AlAs0.5625P0.4375/Al0.625Ga0.375As0.9375P0.0625 on GaAs(001) by HSE06 + spin-orbit coupling -> conduction band offset (Al0.625Ga0.375As0.9375P0.0625 relative to AlAs0.5625P0.4375) 0.393 eV, valence band offset (AlAs0.5625P0.4375 relative to Al0.625Ga0.375As0.9375P0.0625) -0.344 eV, calculated energy gap of AlAs0.5625P0.4375 1.91 eV, calculated energy gap of Al0.625Ga0.375As0.9375P0.0625 1.96 eV
zinc-blende gallium arsenide (F-43m) by HSE06 with spin-orbit coupling where it matters, averaged at 300 K, over all directions -> HSE06 mean hole effective mass mh* 0.38 m₀; vs expt.: hole mass = 0.47 m_e (averaged mass)
zinc-blende BN (100)/tetragonal Rb2HgO2 (001) interface by r2SCAN+rVV10 with HSE06 band edges -> valence band offset (BN relative to Rb2HgO2) 0.524 eV, conduction band offset (BN relative to Rb2HgO2) 2.92 eV
face-centered cubic Au (111) contact to trigonal Mg4Ta2O9 (0001), fit 2 by r2SCAN+rVV10 with HSE06 band edges (remark: this method failed a lab check: a barrier's change between two metals on one substrate) -> φBn 4.04 eV, φBp 1.84 eV